Ga5Mn2(3 1 0) (space group P4/mbm, tetragonal)
functional: r2SCAN meta-GGA
surface energy σ: 0.99 J/m²